When zirconium-site technetium (TcZr) in monoclinic zirconium(IV) oxide (charge +1, spin 1, about C1 symmetry, nucleus: Zr with 7 O at 2.04 to 2.28 Å, 3.43 Å from the atom with the most spin) is calculated with PBEsol on HSE06 geometries (remark: not checked against measurements), the quadrupolar coupling constant of ⁹¹Zr is -23.3 MHz.
When F on O's site next to N on O's site in ZrSiO4 (I41/amd) (charge +1, spin 1/2, about Cs symmetry, nucleus: Zr with 6 O at 2.05 to 2.25 Å, 1 N at 2.30 Å and 1 F at 2.34 Å, 2.3 Å from the atom with the most spin) is calculated with PBEsol on HSE06 geometries, the quadrupolar coupling constant of ⁹¹Zr is -44.4 MHz and the spin density integrated over the atom's Voronoi cell is -0.013 electrons.
We ran HSE06 hybrid DFT on the silicon-hydrogen pair (Si_Hf–H_i) in hafnium zirconate (Pc, No. 7) (polar orthorhombic phase, Hf and Zr in alternate (001) planes, charge 0, spin 1/2, about C1 symmetry, nucleus: Zr with 7 O at 2.09 to 2.31 Å, 3.3 Å from the atom with the most spin) (remark: this charge is never the stable one) and found that its quadrupolar coupling constant of ⁹¹Zr is 18.8 MHz, its EFG asymmetry parameter η is 0.23, its spin density integrated over the atom's Voronoi cell is 0.005 electrons, its net s-electron spin within the atom's projector augmented-wave sphere is 0.001 electrons and its integrated d spin density inside the atomic PAW sphere is 0.003 electrons.